r²SCAN with semicore states gives an O atom (bonded to 1 In and 1 Ga at 1.80 to 2.01 Å) in low-density a-InGaZnO₄ (ρ = 5.53 g/cm³) (no defects, quench #4) (remark: such values missed their lab check; a learned potential made the glass) a ¹⁷O NMR quadrupolar coupling parameter C_Q of 5.59 MHz.